DFT results

platinum ditelluride (PtTe2) [P-3m1], (10-10)-oriented surface, 7.0 Å film; PBE; DOS near E_F (about ±0.2 eV): 0.228 states/eV per atom